Calculated properties

With DFT-r2SCAN, we obtain for an O vacancy near the interface of monoclinic-phase HfO₂(001) on an amorphous SiO₂ layer (0.7 Å from interface 1 in m-HfO₂) (remark: one site in one model; the same calculation in HSE06 missed its lab check) a defect level (+2/+1) measured from the valence band edge of monoclinic HfO₂ of 3.13 eV and a defect level (+1/0) measured from the valence band edge of monoclinic HfO₂ of 3.80 eV.